With PBEsol, we obtain for ZrWTe8 (100) in No. 89 (film 6.5 angstroms in thickness) a WF of 4.7 eV.